Simulation summary

Task: estimate the SevenNet-0 (machine-learned potential) result for EuCuAs [P-62m].
Answer: V/N 20.3 Å^3/atom